Simulation summary

1. Ra2AcBiO6 (R-3): DFT-r2SCAN mean Bader charge on radium atoms 1.62 e, mean Bader charge on bismuth atoms 2.56 e, mean Bader charge on actinium atoms 2.23 e, mean Bader charge on oxygen atoms -1.34 e
2. Cu7 Ga3 Y2 (P2/m, no. 10): DFT-r2SCAN cell volume per atom 15.2 Å³/atom
3. Al1 Ni6 Sb1 (P4/mmm, no. 123): DFT-r2SCAN Ni 3d orbital occupancy per atom 8.9, occupied Ni 3d band center relative to the Fermi level -1.98 eV, Al 3p orbital occupancy per atom 2.4, occupied Al 3p band center relative to the Fermi level -4.29 eV, Sb 5s orbital occupancy per atom 1.6, occupied Sb 5s band center relative to the Fermi level -10.91 eV
4. Cr2 Ni9 V1 (P4/mmm, no. 123): DFT-r2SCAN perceptual lightness L* 85, redness (a*) 0.00, CIE 1976 b* coordinate -2, metric chroma C*_ab 2
5. B4 Ni6 Sc1 (I-42m, no. 121): DFT-r2SCAN Fermi-level DOS projected onto Sc 3d orbitals (per eV per Sc atom) 0.19, Fermi-level DOS projected onto Ni 3d orbitals (per eV per Ni atom) 0.50, Fermi-level DOS projected onto B 2p orbitals (per eV per B atom) 0.28
6. C13H11ClN2OPt (P-1, no. 2): DFT-HSE06 computed direct band gap 1.66 eV, computed electronic band gap E_g with SOC included 1.65 eV, computed SOC-corrected minimum direct gap 1.65 eV
7. Al8 Sc3 Zr1 (R3m, no. 160): DFT-r2SCAN optical dielectric constant (real part, 633 nm) 0.62, imaginary relative permittivity (2nk) at 633 nm 37
8. Hf5Mn4Ga (P4/mmm): DFT-r2SCAN shortest Hf–Mn distance 2.71 Å, shortest Hf–Ga distance 2.85 Å
9. Mn2Se3S (Pm): r2SCAN+rVV10 worst-axis resistivity scaling figure of merit ρ_0 × λ 49.3 ×10⁻¹⁶ Ω m², spin polarization of the current 85 %
10. Ag2 Ba1 Bi1 P1 (P4/nmm, no. 129): r2SCAN+rVV10 Fermi-level DOS including spin-orbit effects 0.26 per eV per atom
11. Al1 Pt5 Sc2 (Pbam, no. 55): DFT-r2SCAN DOS at E_F 0.58 per eV per atom
12. Ge1 O1 Rb1 Se2 Tl1 (C2/m, no. 12): r2SCAN+rVV10 conduction-band density-of-states effective mass 2.1 m_0, effective DOS N_c (T = 300 K) 7.4e+19 cm^-3, energy separation to the next conduction band 0.60 eV, effective mass of holes 0.70 m_0, hole density-of-states effective mass 4.0 m_0, effective valence band density of states (300 K) 2e+20 cm^-3
13. Mn1 O6 Pb1 Pt1 (P-31c, no. 163): DFT-r2SCAN mean Bader charge on lead atoms 2.14 e, mean Bader charge on manganese atoms 2.00 e, mean Bader charge on platinum atoms 1.71 e, mean Bader charge on oxygen atoms -0.98 e
14. CrC3N3H6S6 (R-3, no. 148): r2SCAN+rVV10 average spin moment per Cr atom including induced moments 3 μ_B
15. La4OsPtBr2 (P2/m): r2SCAN+rVV10 formation enthalpy -1.25 eV per atom
16. Pd2Ag3Au2 (C2/m): DFT-r2SCAN interband imaginary permittivity ε″ at 3 eV 9.5, interband imaginary permittivity ε″ at 5 eV 4.5
17. Mo2 Nb3 Ta2 (R-3m, no. 166): DFT-r2SCAN bulk modulus 207 GPa
18. Ca2 Mg6 Sn3 (P-62m, no. 189): DFT-r2SCAN formation enthalpy -0.32 eV per atom
19. Ni1 O8 Pb1 Se2 (R-3, no. 148): r2SCAN+U shifted to the HSE06 gap direct absorption edge (α = 1 μm⁻¹) 5.45 eV, computed onset energy in excess of the band gap E_g 0.51 eV, direct absorption edge (α = 10 μm⁻¹) 5.73 eV, optical absorption coefficient for vertical transitions at a wavelength of 589 nm 0.00 per μm, ideal PCE at 0.5 μm absorber thickness (direct transitions only) 0.0 %
20. Mn6 Mo1 Ti5 (Immm, no. 71): DFT-r2SCAN shear modulus 58.5 GPa, tensile modulus 154 GPa, Poisson's ratio ν 0.32, density 6.89 g/cm^3, incompressibility K 139 GPa, universal anisotropy index A^U 1.0
21. Hf2NiZnN (P4/nmm): DFT-r2SCAN interband imaginary permittivity ε″ at 0.5 eV 62, interband imaginary permittivity ε″ at 0.75 eV 35, interband imaginary permittivity ε″ at 1 eV 25, interband imaginary permittivity ε″ at 1.25 eV 23, interband imaginary permittivity ε″ at 1.5 eV 18, interband imaginary permittivity ε″ at 2 eV 18
22. Co4 La3 P4 (Immm, no. 71): DFT-r2SCAN DOS at E_F 0.73 per eV per atom
23. Ba(OH)Br (barium hydroxybromide) (P63mc, no. 186): DFT-r2SCAN absolute value of the nuclear quadrupole coupling constant of oxygen 8.00 MHz, highest O NQR frequency 2.40 MHz, H-site V_zz 4.41 ×10²¹ V/m², η of the EFG at H 0.00, absolute value of the nuclear quadrupole coupling constant of hydrogen 0.305 MHz, highest H NQR frequency 0.228 MHz
24. Br1 Cl5 Np2 (Pm, no. 6): r2SCAN+rVV10 cell volume per atom 25.9 Å³/atom